DD-PBE0 on HSE06 geometries predicts that Ba incorporated on the Hf sublattice complexed with Sn incorporated on the Hf sublattice (BaHf–SnHf) in m-hafnia (charge -1, spin 1/2, about C1 symmetry, nucleus: Hf with 7 O at 2.02 to 2.32 Å, 2.11 Å from the atom with the most spin) (remark: the isotropic part lacks core polarization) has a ¹⁷⁷Hf Fermi contact hyperfine interaction of -8.96 MHz and a dipolar ¹⁷⁷Hf hyperfine coupling constant T (A∥ = a_iso + 2T) of 0.91 MHz.